Calculated properties

Compound	Space group	System	Theory	Result
ScAl₇N₈	#8	interstitial Cl, alloy with ordered site occupancies	DFT (r2SCAN)	QTAIM charge of the Cl atom with the defect in the +4 charge state -0.93 e; QTAIM charge of the Cl atom with the defect in the +1 charge state -0.27 e; QTAIM charge of the Cl atom with the defect in the 0 charge state -0.79 e; QTAIM charge of the Cl atom with the defect in the -1 charge state -0.99 e
sellaite (magnesium fluoride)	-	interstitial Cl	DFT (r2SCAN)	QTAIM charge of the Cl atom with the defect in the +1 charge state 0.32 e; QTAIM charge of the Cl atom with the defect in the -1 charge state -0.83 e
rhombohedral aluminum fluoride	-	F-site Cl	DFT (r2SCAN)	QTAIM charge of the Cl atom with the defect in the +2 charge state 0.33 e; QTAIM charge of the Cl atom with the defect in the +1 charge state -0.14 e; QTAIM charge of the Cl atom with the defect in the 0 charge state -0.80 e
zincblende indium antimonide	#216	interstitial Cl	r²SCAN+rVV10	QTAIM charge of the Cl atom with the defect in the +1 charge state -0.68 e
trigonal tellurium	#152	interstitial Cl	r²SCAN+rVV10	QTAIM charge of the Cl atom with the defect in the +1 charge state -0.57 e; QTAIM charge of the Cl atom with the defect in the -1 charge state -0.67 e